First-principles data

Crystal  Space group  Functional  Remark  Result
monoclinic Ba2TiOF6  Cc  HSE  -  calculated minimum direct band gap 6.00 eV; calculated band gap in the presence of spin-orbit coupling 6.00 eV; ρ 4.81 g/cm³; energy relative to competing phases 11 meV/atom
(1 1 2)-oriented scheelite-type BiAsO4 surface  -  r2SCAN+rVV10  -  surface energy σ 0.91 J/m^2
orthorhombic GeBrF  Pnma  r2SCAN+rVV10  -  ρ 4.22 g/cm³; energy relative to competing phases 36 meV/atom; crystal binding energy relative to isolated atoms 3.50 eV per atom
tetragonal ZrCuSi2  P4/nmm  r²SCAN  -  rigidity modulus 93 GPa; elastic modulus (E) 227 GPa
orthorhombic Ta3S2  Aem2  r²SCAN  -  width of the photon-energy interval showing hyperbolic behaviour 0.00 eV; CIE 1976 a,b chroma 3; CIE L* 75.7; a* 1; b* 3; total solar absorptance of a smooth, flat surface 51 %
Zn2AsI  I-42d  AMSET without the carriers' screening of phonons (r2SCAN's bands fitted to HSE06's, with spin-orbit coupling)  -  n-type Seebeck coefficient S (10¹⁹ cm⁻³, 900 K, AMSET) -203 μV K⁻¹; Fröhlich scattering rate for electrons in the pristine material at 900 K 192.3 per ps; polar optical phonon (POP) fraction of intrinsic electron scattering at 900 K 94 %; electron conductivity σ_n at 900 K (10¹⁹ electrons/cm³, AMSET) 74 S/cm
tetragonal SrNdAlO4  I4mm  r2SCAN+rVV10  4f moments left out  net magnetic moment μ 0.00 Bohr magnetons per atom
trigonal CaBeO2  P3121  r²SCAN  -  cell volume per atom 10.5 Å³/atom